Calculated properties

low-cristobalite SiO2(101) carrying 4.9 single silanol (≡Si–OH) sites per nm², etch step (*O)3Si(OH) + H3PO4(g) → (*O)2Si(OH)(OPO(OH)2) + *OH (H3PO4 breaking the Si-O back bond), 1.63 nm² cell by r²SCAN+rVV10 → Si-O distance at the transition state (a bond that the reaction forms) 1.71 Å, O-H distance at the transition state (a bond that the reaction forms) 0.99 Å, O-H distance at the transition state (a bond that the reaction breaks) 1.67 Å, Si-O distance at the transition state (a bond that the reaction breaks) 2.28 Å
amorphous Al2O3 with 7.2 OH/nm², reaction SiMe3(NMe2) → SiMe3* + NMe2* (SiMe3(NMe2) = (dimethylamino)trimethylsilane), 1.11 nm² cell by r²SCAN+rVV10 (remark: one patch of a glass that a learned potential made; the slab has a lower form) → Si-O distance at the transition state (a bond that the reaction forms) 1.87 Å, N-Al distance at the transition state (a bond that the reaction forms) 1.87 Å, Si-N distance at the transition state (a bond that the reaction breaks) 2.71 Å, lower bound on the transition state's imaginary frequency 122 cm-1
amorphous HfO2 with 6.7 OH/nm², reaction C3H9Si* + H2O → C3H10OSi + H* at a full inhibitor layer of hexamethyldisilazane (bound by SiMe3(NHSiMe3) + H* → SiC3H9* + SiC3H11N; 2.5 per nm²), 1.19 nm² cell by r²SCAN+rVV10 (remark: one patch of a glass that a learned potential made) → Si-O distance at the transition state (a bond that the reaction forms) 2.01 Å, H-O distance at the transition state (a bond that the reaction forms) 1.01 Å, O-H distance at the transition state (a bond that the reaction breaks) 1.55 Å, Si-O distance at the transition state (a bond that the reaction breaks) 1.82 Å, lower bound on the transition state's imaginary frequency 175 cm-1